HSE06 (partly with r²SCAN force constants) + T-matrix and Boltzmann transport predicts that Fe substituting for C in 3C-silicon carbide (space group F-43m) (q = +1, S = 1/2, Fe displaced into an interstitial-vacancy-like configuration, defect density 1e20 cm⁻³, without electron-phonon scattering) (remark: the same calculation in r2SCAN missed its lab check on dopants that give free carriers; leaves out scattering by the defect's spin or reorientation; from a small supercell, whose images affect the defect strongly) has a mean phonon-defect scattering rate at 2 THz (mass perturbation only) of 0.18 ns⁻¹, a mean phonon-defect scattering rate at 3 THz (mass perturbation only) of 1.1 ns⁻¹, a mean phonon-defect scattering rate at 4 THz (mass perturbation only) of 4.6 ns⁻¹, a mean phonon-defect scattering rate at 6 THz (mass perturbation only) of 60 ns⁻¹, a mean phonon-defect scattering rate at 8 THz (mass perturbation only) of 120 ns⁻¹ and a mean phonon-defect scattering rate at 12 THz (mass perturbation only) of 45 ns⁻¹. optB88-vdW//rev-vdW-DF2 gives atomic F adsorbed on Al-terminated θ-CuAl2(001) precovered with 10.9 F per nm² (lateral cell area: 1.46 nm²) (remark: the same calculation in rev-vdW-DF2 missed its lab check on clean surfaces; the surface itself rearranges; the layer has a lower arrangement that the search missed; the search may have missed a lower arrangement of the layer; may include a further rebuilding of the surface) an adsorption energy, with more negative values meaning stronger binding of -6.44 eV and an E_ads − E_ads(clean surface), positive if weaker of -0.77 eV. transition-state theory on HSE06-D3(BJ)//r²SCAN+rVV10 with a CCSD(T) cluster correction gives the reaction BCl3(g) + H* → BCl2* + HCl(g) (exchange with a surface group; the two bonds swap partners) at a surface Si atom on H-covered Si(111) (1.15 nm² cell) (remark: not checked against measurements) a log10 of the first-order rate constant in s⁻¹ for barrier crossing from the adsorbed state at 800 °C of 3.9. HSE06-D3(BJ)//r²SCAN+rVV10 gives the reaction [C2H3O2]* + Ru(dmpd)2 → dmpd* + [C2H3O2]Ru(dmpd) (Ru(dmpd)2 = bis(2,4-dimethylpentadienyl)ruthenium) at a full inhibitor layer of acetic acid (bound by AcOH + OH* → C2H3O2* + H2O; 3.4 per nm²) on a-SiO2 (4.1 OH/nm²) (slab cell with a surface area of 1.45 nm²) (remark: not checked against measurements; one patch of a glass that a learned potential made; the slab has a lower form) a net reaction energy with reactants and products at infinite separation of 1.64 eV. r²SCAN with semicore states gives a Ga atom (bonded to 4 O at 1.82 to 1.88 Å) in amorphous InGaZnO4 (cooled at 270 K/ps) (defect-free, quenched sample 3) (remark: such values missed their lab check; a learned potential made the glass) a ⁷¹Ga quadrupole coupling constant (C_Q) of -18.0 MHz. r²SCAN predicts that C on Al's site next to Ca on Al's site in α-Al2O3 (space group R-3c) (charge -2, C1 symmetry, local vibrational mode: the 2nd highest of 2, mainly a stretch of O-C) (remark: its lab check passed, but had no case like this) has a Δω_harm (¹²C→¹³C at defect C) of -21.5 cm-1 and a ¹⁶O → ¹⁸O isotope shift of the harmonic frequency for an O atom 1.39 Å from the defect C atom of -13.4 cm-1. HISS predicts that one H atom captured in an O vacancy in a-InGaZnO_x (In:Ga:Zn = 3:1:1) (remark: a learned potential made the glass; not checked against measurements; leaves out levels buried in the valence band; some of its traps are shallow in r2SCAN, and may ionise in a larger cell) has a σ_sites of the occupied KS defect level, charge -1 of 0.43 eV. r²SCAN predicts that an O atom (bonded to 3 Ga; 2.41 Å from the defect) at interstitial H (charge -1; as H on metal; nearest metals Ga at 1.6 Å, Ga at 1.9 Å, Ga at 2.8 Å, Ga at 2.9 Å and Ga at 2.9 Å) in a-Ga2O3 (remark: not checked against measurements; a learned potential made the glass; usually not the lowest form at this charge; without the cell's charged background, about 0.2 eV higher per unit of positive charge; with the core hole its sign may differ) has an O 1s binding energy shift without final-state effects, relative to the O average in the defect-free film of -0.27 eV and an initial-state chemical shift of the O 1s XPS binding energy from the same atom's defect-free value of 0.20 eV. r²SCAN+rVV10 gives the reaction H* + H* → H2(g) (recombinative desorption) at neighbouring atoms of two dimers in one row (Si-H and Ge-H) on otherwise uncovered silicon (001) surface with 2×1 periodicity (lateral cell area of 2.36 nm²) (remark: this method missed its lab check on barriers; the reference surface relaxed to a lower form) a ΔE‡ of 1.91 eV and a reverse activation energy from the adsorbed products of 0.46 eV. B2GP-PLYP-D3(BJ)//ωB97X-D3(BJ) predicts that the gas-phase dissociative electron attachment e⁻ + SiH3(NEtMe) → SiH2(NEtMe) + H⁻ (remark: not checked against measurements) has a thermochemical reaction threshold ΔE(0 K) of 3.18 eV. RPBE on rescaled r²SCAN geometries (VASP) predicts that Mg on Al's site at the coherent twin boundary on (111) in Al (space group Fm-3m) (remark: not checked against measurements) has an E_seg at the site nearest the fault plane, negative for binding of 0.009 eV and a segregation energy at the lowest-energy site near the fault (negative = bound) of -0.028 eV. optB88-vdW//rev-vdW-DF2 gives the dissociation step MoO(HCl)NCl2(ad) → MoONCl2(ad) + HCl(ad) on β-Mo2N(001) with mixed Mo/N termination (remark: this method puts whole depositions too far uphill) a reaction energy for separately adsorbed reactants and products of -0.27 eV.